Computed values

1. MnAsS4 (C2/m): r2SCAN+rVV10 bulk modulus 41 GPa
2. YPo (Fm-3m): r2SCAN+rVV10 bulk modulus 60 GPa
3. Fe2NiPt3 (Cmmm): r2SCAN meta-GGA bulk modulus 223 GPa
4. Sr5Ag2Zn (I4/mcm): r2SCAN meta-GGA bulk modulus 23 GPa